Computed values

According to r2SCAN, Y4Mg3Ni2 (space group P2/m) has an interband ε2 (0.5 eV) of 83, an interband ε2 (0.75 eV) of 50, an interband ε2 (1 eV) of 28, an interband ε2 (1.25 eV) of 21, an interband ε2 (1.5 eV) of 18 and an interband ε2 (2 eV) of 15.
At the r2SCAN+rVV10 level, PtIrTe4 (space group P2/m, no. 10) shows an interband ε2 (3 eV) of 13 and an interband ε2 (5 eV) of 7.8.
At the r2SCAN level, Pd7InBi2Te2 (space group I4/mmm, no. 139) shows an interband ε2 (0.5 eV) of 66, an interband ε2 (0.75 eV) of 52, an interband ε2 (1 eV) of 53, an interband ε2 (1.25 eV) of 39, an interband ε2 (1.5 eV) of 26 and an interband ε2 (2 eV) of 15.
At the r2SCAN level, Sc2MnIn (space group P4/mmm, no. 123) shows an interband ε2 (0.5 eV) of 43, an interband ε2 (0.75 eV) of 32, an interband ε2 (1 eV) of 23, an interband ε2 (1.25 eV) of 15, an interband ε2 (1.5 eV) of 13 and an interband ε2 (2 eV) of 14.
According to r2SCAN, CaLaGe2 (space group Amm2) has an interband ε2 (0.5 eV) of 21, an interband ε2 (0.75 eV) of 21, an interband ε2 (1 eV) of 26, an interband ε2 (1.25 eV) of 17, an interband ε2 (1.5 eV) of 9.4 and an interband ε2 (2 eV) of 14.
At the r2SCAN level, Sc4Se2S (space group Cmmm) shows an interband ε2 (0.5 eV) of 49, an interband ε2 (0.75 eV) of 39, an interband ε2 (1 eV) of 32, an interband ε2 (1.25 eV) of 24, an interband ε2 (1.5 eV) of 18 and an interband ε2 (2 eV) of 12.
At the r2SCAN level, YScZn4 (space group P6/mmm, no. 191) shows an interband ε2 (3 eV) of 6.6 and an interband ε2 (5 eV) of 9.9.
At the r2SCAN level, La2ZnSn (space group Fm-3m, no. 225) shows an interband ε2 (3 eV) of 11 and an interband ε2 (5 eV) of 7.8.
According to r2SCAN, Li2CaSn (space group Fm-3m) has an interband ε2 (0.5 eV) of 7.4, an interband ε2 (0.75 eV) of 7.7, an interband ε2 (1 eV) of 8.0, an interband ε2 (1.25 eV) of 8.2, an interband ε2 (1.5 eV) of 8.7 and an interband ε2 (2 eV) of 11.
At the r2SCAN level, SnSbF6 (space group Fm-3m, no. 225) shows an interband ε2 (3 eV) of 0.57 and an interband ε2 (5 eV) of 0.10.
At the r2SCAN level, Sc2Mo3Si4 (space group P2_1/c, no. 14) shows an interband ε2 (3 eV) of 15 and an interband ε2 (5 eV) of 9.6.
At the r2SCAN level, CrCoAl5 (space group P4/mmm, no. 123) shows an interband ε2 (0.5 eV) of 30, an interband ε2 (0.75 eV) of 27, an interband ε2 (1 eV) of 23, an interband ε2 (1.25 eV) of 21, an interband ε2 (1.5 eV) of 21 and an interband ε2 (2 eV) of 17.